r²SCAN+rVV10 run on SrMo3Te3 (P63/m) finished: density = 7.29 g/cm³, energy above competing phases = 78 meV/atom, cohesive energy = 4.59 eV/atom
r²SCAN+rVV10 run on MgCd3Te4 (P-43m) finished: density = 5.28 g/cm³, energy above competing phases = 2 meV/atom, cohesive energy = 2.62 eV/atom
r²SCAN+rVV10 run on In4Se3S2 (C2/m) finished: density = 5.76 g/cm³, energy above competing phases = 57 meV/atom, cohesive energy = 3.41 eV/atom, states at Fermi level = 0.22 per eV per atom
r²SCAN+rVV10 run on YWB4 (Pbam), spin-restricted finished: density = 8.29 g/cm³, cohesive energy = 6.97 eV/atom
r2SCAN run on Hf3Zn3N (Fd-3m) finished: density = 11.63 g/cm³, energy above competing phases = -33 meV/atom, cohesive energy = 4.84 eV/atom, states at Fermi level = 0.46 per eV per atom
r²SCAN+rVV10 run on Y4InTe3 (Cmmm) finished: density = 6.03 g/cm³, energy above competing phases = 19 meV/atom, cohesive energy = 4.79 eV/atom, states at Fermi level = 0.39 per eV per atom
r²SCAN+rVV10 run on Rb3NbSe4 (Pnma) finished: density = 3.97 g/cm³, energy above competing phases = -108 meV/atom, cohesive energy = 3.85 eV/atom
r2SCAN run on SrCu2Ga (R-3m) finished: density = 5.70 g/cm³, energy above competing phases = -19 meV/atom, cohesive energy = 3.38 eV/atom, states at Fermi level = 0.45 per eV per atom
r2SCAN run on BiInO4 (Cmmm) finished: density = 8.01 g/cm³, energy above competing phases = 30 meV/atom, cohesive energy = 3.95 eV/atom
r2SCAN run on MgTi2O2(PO4)2 (P2_1/c) finished: density = 3.28 g/cm³, energy above competing phases = -13 meV/atom, cohesive energy = 6.00 eV/atom
HSE06 run on Ca2HoTaO6 (P21/c) finished: density = 6.67 g/cm³, energy above competing phases = 1 meV/atom
HSE06 run on La7Cu16InO32 (C2) finished: density = 6.58 g/cm³, energy above competing phases = 27 meV/atom
r2SCAN run on Pt3Cu (Cmmm) finished: density = 18.62 g/cm³, energy above competing phases = -19 meV/atom, cohesive energy = 5.38 eV/atom, states at Fermi level = 0.73 per eV per atom
r2SCAN run on InSbO4 (P2/c) finished: density = 6.87 g/cm³, energy above competing phases = 9 meV/atom, cohesive energy = 4.40 eV/atom; vs experiment: InSbO4 (tetragonal, P42/mnm): density = 6.89 g/cm³ (calculated from lattice parameters)
r2SCAN run on Ni2CrSe4 (Cm) finished: density = 6.41 g/cm³, energy above competing phases = 44 meV/atom, cohesive energy = 3.76 eV/atom, states at Fermi level = 0.38 per eV per atom
r2SCAN run on Sc3In5O12 (Ia-3d) finished: density = 5.88 g/cm³, energy above competing phases = 297 meV/atom, cohesive energy = 5.21 eV/atom
r²SCAN+rVV10 run on orthorhombic IrSi finished: density = 13.05 g/cm³, energy above competing phases = -31 meV/atom, cohesive energy = 6.93 eV/atom, states at Fermi level = 0.34 per eV per atom; vs experiment: density = 13.067 g/cm³ (MnP type, X-ray density)
r2SCAN run on UCoAs2 (P4/nmm) finished: density = 10.23 g/cm³, energy above competing phases = -2 meV/atom, cohesive energy = 4.70 eV/atom, states at Fermi level = 0.56 per eV per atom
r2SCAN run on AuCd-type NbPt finished: density = 14.67 g/cm³, energy above competing phases = 18 meV/atom, cohesive energy = 6.72 eV/atom, states at Fermi level = 0.58 per eV per atom
r2SCAN run on Cs2Ti4O9 (C2/m) finished: density = 4.43 g/cm³, energy above competing phases = -16 meV/atom, cohesive energy = 6.13 eV/atom
r2SCAN run on Li4AlSbO6 (C2) finished: density = 4.25 g/cm³, energy above competing phases = -10 meV/atom, cohesive energy = 4.81 eV/atom
r²SCAN+rVV10 run on Au7Zn (Fm-3m) finished: density = 17.77 g/cm³, energy above competing phases = 21 meV/atom, cohesive energy = 3.60 eV/atom, states at Fermi level = 0.30 per eV per atom
r²SCAN+rVV10 run on Al2CS (P-3m1) finished: density = 2.64 g/cm³, energy above competing phases = -28 meV/atom, cohesive energy = 5.30 eV/atom
r2SCAN run on Nb7Pt (R-3m) finished: density = 9.99 g/cm³, energy above competing phases = 29 meV/atom, cohesive energy = 6.53 eV/atom, states at Fermi level = 0.58 per eV per atom